RPBE predicts that the L10 PdZn (101) surface (P4/mmm) (slab: large) has an energy of hydrogen adsorption with the revised Perdew–Burke–Ernzerhof (RPBE) functional of -0.08 eV, an E_ads of CO (RPBE) of -0.65 eV and a DFT-RPBE adsorption energy of atomic hydrogen minus that of CO of 0.57 eV. r²SCAN gives B1 Ga1 O5 Zn2 (Pbam) a B0 of 185 GPa. r²SCAN predicts that LiIn2N2 (P63/mmc) has an enthalpy of formation of -0.21 eV/atom. r²SCAN+rVV10 predicts that O12 P4 Sb1 (P-1) has a rigidity modulus of 18 GPa and an E-modulus of 47 GPa.